Crystal	Symmetry	Case	Method	Remark	Result
γ-Ge3N4	Fd-3m	C substituting for N, 1 in 16	BLYP	doubtful	total spin moment per cell 0.499 μ_B; largest local magnetic moment (spin contribution) 0.118 μ_B
SnGe2N4	Cc	Sb substituting for Ge (site 2 of 2), 1 in 8	PBE	doubtful	total spin moment per cell 0.110 μ_B; largest local magnetic moment (spin contribution) 0.020 μ_B
CdCuF4	I4/mcm, no. 140	Cu-site Cr, 1/4 substitution	PBE	doubtful: the moment doesn't fit the electron count, so bands are partly filled on this k-mesh	total spin moment per cell 6.052 μ_B; largest local magnetic moment (spin contribution) 2.732 μ_B
ZnSnO3	P2/c	Al substituting for Sn, 25% Al	r2SCAN	doubtful	total spin moment per cell 0.054 μ_B; largest local magnetic moment (spin contribution) 0.034 μ_B
K2MnTe2	Ibam	Sb substituting for Te, 25% Sb	revTPSS	-	total spin moment per cell 9 μ_B; largest local magnetic moment (spin contribution) 4.057 μ_B
ScBi2AlO6	R3, no. 146	neutral vacant Al site, 40-atom supercell	vdW-DF-cx	doubtful: the moment doesn't fit the electron count, so bands are partly filled on this k-mesh	total spin moment per cell 0.802 μ_B; largest local magnetic moment (spin contribution) 0.040 μ_B
ordered Ga0.5Al0.5P	P3m1, no. 156	P-site Si (next to 3 Al and 1 Ga), 1/18 substitution	HSE06	doubtful	total spin moment per cell 1 μ_B
Lu2CdS4	I41/amd	Tl substituting for Cd, 1 in 4	PBE	doubtful	total spin moment per cell 0.099 μ_B; largest local magnetic moment (spin contribution) 0.021 μ_B